DFT results

compound; space group; system; theory; remark; result
amorphous indium gallium oxide with an atomic In:Ga ratio of 2:1; -; "Ga atom (bonded to 4 O; 2.65 Å from the defect) at interstitial H (charge -1; as H on metal; nearest metals In at 1.7 Å, Ga at 2.6 Å, In at 2.8 Å, In at 3.0 Å and In at 3.4 Å)"; HSE06 on r2SCAN geometries; "such values missed their lab check; a learned potential made the glass; usually not the lowest form at this charge; includes a lasting rearrangement of the glass"; quadrupole coupling C_Q of ⁷¹Ga 13.5 MHz
reaction Ti(N(CH3)2)Cl2* → TiCl2* + N(CH3)2* on Si-terminated C49-TiSi2(021) (axes a < c < b); -; -; RPBE//rev-vdW-DF2; this method puts whole depositions too far uphill; reaction energy (each species adsorbed separately) -0.12 eV
non-crystalline In–Ga–Zn oxide with [In]:[Ga]:[Zn] = 1:4:1; -; "Zn atom (bonded to 4 O; 2.76 Å from the defect) at an O vacancy holding two H (charge +2; as one H on metal and a hydroxyl; the missing O was bonded to 1 In, 1 Ga and 1 Zn; nearest metals Ga at 2.1 Å, Zn at 2.2 Å, In at 2.7 Å, Ga at 2.8 Å and Zn at 3.1 Å)"; r²SCAN; "such values missed their lab check; a learned potential made the glass"; "quadrupole coupling C_Q of ⁶⁷Zn 30.8 MHz; field-gradient asymmetry η 0.68"
NH2NH on Rh(211) in the presence of preadsorbed Cp (1.7 × 10¹⁴ cm⁻²); -; lateral cell area: 1.78 nm²; RPBE//rev-vdW-DF2; "the same calculation in rev-vdW-DF2 missed its lab check on clean surfaces; the search may have missed a lower arrangement of the layer"; formation energy (against NH3(g) and H2(g)) 1.38 eV
Zr-O bond breaking by F⁻(aq) in ZrO2 modeled as a Zr(OH)3-OZr(OH)3 cluster; -; 6 extra explicit H2O, [etchant] = 1 M, incoming ligand coordinates to the metal first; PBE0-D3(BJ)/SMD//B3LYP-D4; "this method missed its lab check; the change with temperature is unreliable; the metal has fewer neighbors than in many solids, so may react far more easily than its film; the metal may hold too few waters; ωB97M-V's barriers on metals are below measured ones; forms with a further bridge, which can be much lower, were left out"; log10 of the Eyring rate per bond in s⁻¹ (80 °C, 1 mol/L of etchant) 5.8
shorted metal-insulator-metal capacitor with WSi2(110) electrodes and a wurtzite AlN(0001) dielectric; -; 8 cation planes thick, tetragonal WSi2 strained to fit the film, abrupt single-domain model, polarized from bottom to top, with one N vacancy in the outermost layer at the top interface, one per 75 Å², neutral cell, planes counted from the interface that the polarization points away from; r2SCAN+rVV10; "not checked against measurements; an electrode reconstructed"; "density of states at the Fermi level in cation plane 7 0.0077 per eV per cation; density of states at the Fermi level in cation plane 8 0.016 per eV per cation"
elementary step N(CH3)2* → CH3NCH2* + H* at the Co/Si-terminated (110) surface of CoSi2; -; -; optB88-vdW//rev-vdW-DF2; not checked against measurements; reaction energy (each species adsorbed separately) 0.23 eV
AlN; P6_3mc, hexagonal; ordered alloy formed by replacing 1 out of every 8 N atoms with Bi, wurtzite-type, uncharged Al8N7Bi cell in space group P3m1, under pure shear stress along [-12-10] on (10-10), remaining stresses relaxed; r²SCAN; -; "strain energy (at 1.4% shear strain) 0.6 meV/atom; strain energy (at 3.5% shear strain) 4.0 meV/atom; strain energy (at 7% shear strain) 15.8 meV/atom; strain energy (at 10.5% shear strain) 34.3 meV/atom; strain energy (at 12.2% shear strain) 45.4 meV/atom; strain energy (at 14% shear strain) 57.1 meV/atom"